{"formula": "polar orthorhombic (Pca21) Hf0.5Zr0.5O2 with Mg on 3.12% of the cation sites and compensating vacancies on 1.56% of the O sites", "case": "(111) film at -2% biaxial strain, one quasi-random Zr16Hf15MgO63 cell", "xc": "r2SCAN+rVV10", "ECN of Mg": 5.5, "mean bond length at Mg sites [Å]": 2.081, "ECN of Hf": 6.7, "mean bond length at Hf sites [Å]": 2.114, "ECN of Zr": 6.7, "mean bond length at Zr sites [Å]": 2.130}
{"formula": "magnesium-doped HfO2, antipolar orthorhombic phase (Pbca), 3.12% of cation sites doped, 1.56% of oxygen sites vacant as compensation", "case": "εxx = εyy = +3% referred to the polar phase's (001) plane, this phase's own lowest-energy orientation, one SQS realization, Hf31MgO63", "xc": "r2SCAN+rVV10", "ECN of Mg": 5.7, "mean bond length at Mg sites [Å]": 2.161, "ECN of Hf": 6.7, "mean bond length at Hf sites [Å]": 2.148, "ECN of O": 3.4, "mean bond length at O sites [Å]": 2.147}
{"formula": "polar orthorhombic (Pca21) ZrO2 with Mg on 3.12% of the cation sites and compensating vacancies on 1.56% of the O sites", "case": "(001) film, in-plane biaxial strain -1%, a single quasi-random Zr31MgO63 configuration", "xc": "r2SCAN+rVV10", "ECN of Mg": 5.6, "mean bond length at Mg sites [Å]": 2.105, "ECN of Zr": 6.7, "mean bond length at Zr sites [Å]": 2.135, "ECN of O": 3.4, "mean bond length at O sites [Å]": 2.134}
{"formula": "polar orthorhombic (Pca21) HfO2 with Mg on 6.25% of the cation sites and compensating vacancies on 3.12% of the O sites", "case": "(111) film, in-plane biaxial strain +2%, a single quasi-random Hf30Mg2O62 configuration", "xc": "r2SCAN+rVV10", "ECN of Mg": 4.8, "mean bond length at Mg sites [Å]": 2.067, "ECN of Hf": 6.5, "mean bond length at Hf sites [Å]": 2.133, "ECN of O": 3.4, "mean bond length at O sites [Å]": 2.131}